At the PET-OMAD-S+D3(BJ) (machine-learned potential) level, ordered Al$_{0.25}$Ga$_{0.75}$Te$_{0.375}$Se$_{0.375}$S$_{0.25}$ (Pm) shows a bulk modulus of 37 GPa.

At the PBE level, BaSrSnTiO$_{6}$ (Pmm2) shows a bulk modulus of 127 GPa.

At the r2SCAN level, Y$_{4}$BiSb$_{3}$ (yttrium bismuth antimonide) (Pm$\bar{3}$m) shows a bulk modulus of 62 GPa.

At the PET-OMat-S (machine-learned potential) level, In5P3As2 (R3m) shows a bulk modulus of 53 GPa.

At the PBEsol level, alpha-cristobalite SiO$_{2}$ (P4$_{1}$2$_{1}$2) shows a bulk modulus of 13 GPa. Measurements on it find a bulk modulus of 16.4 GPa (α-cristobalite, 298 K, adiabatic, Voigt-Reuss-Hill average).

At the PET-OMat-S (machine-learned potential) level, MnSnO$_{3}$ (manganese tin oxide) (R3c) (remark: not the ground state) shows a bulk modulus of 152 GPa. Experiment gives MnSnO3 (perovskite, Pnma) a bulk modulus of 196 GPa (powder, isothermal, high-pressure phase, extrapolated to zero pressure, K' assumed 4, diamond anvil cell XRD).

According to LDA, B2PN (P-4m2) has a bulk modulus of 237 GPa.

According to PET-OMAD-S (machine-learned potential), ordered NbAs$_{0.5}$P$_{0.5}$ (Imm2) has a bulk modulus of 167 GPa.

At the PBEsol level, ordered Ga$_{0.5}$Al$_{0.5}$P$_{0.5}$Sb$_{0.5}$ (P222$_{1}$) shows a bulk modulus of 66 GPa.

At the MACE-MPA-0 (machine-learned potential) level, Y$_{2}$SiGeO$_{7}$ (Cm) shows a bulk modulus of 127 GPa.

According to LDA, RuFeCoSi (ruthenium iron cobalt silicide) (F$\bar{4}$3m) has a bulk modulus of 269 GPa.

At the r2SCAN level, ordered Sr$_{0.5}$Ca$_{0.5}$TiO$_{3}$ (Fm$\bar{3}$m) shows a bulk modulus of 192 GPa.